Computed values

compound & space group & case & method & result \\
\hline
Cd1 Li1 Pd1 Sn1 & F-43m & - & PET-MAD-S 1.6 (machine-learned potential) & enthalpy of formation -0.47 eV/atom \\
Au2 Co1 Sn1 & C2/m & at a pressure of 0.5 GPa & DFT (PBEsol) & net magnetic moment μ 0.44 μ_B/atom \\